DFT results

Within HISS, vacancy–hydrogen complex with two H in one V_O in low-density amorphous InGaZnO₄ (5.24 g/cm³) (remark: a learned potential made the glass; not checked against measurements) is found to have a σ(E_a,min) over sites for a single metal-to-metal H hop, q = 0 of 0.44 eV, a site-to-site standard deviation of the lowest single-hop barrier from two metal-bound H atoms to one metal-bound H and a hydroxyl group in charge state 0 of 0.40 eV and a std. dev. over sites of the lowest activation energy E_a for forming H₂ from two metal–hydrogen bonds in one step (charge 0) of 0.32 eV.

an O vacancy occupied by a single H atom in amorphous In-Ga-Zn-O (In:Ga:Zn = 2:1:3) was studied in hybrid DFT (HSE06) (remark: a learned potential made the glass; not checked against measurements; in r2SCAN it would probably ionise first at some sites), where its σ(E_a,min) over sites for a single metal-to-metal H hop, q = +1 equals 0.80 eV and its σ(E_m,min) over sites, metal-bound H → OH, q = +1 equals 0.33 eV.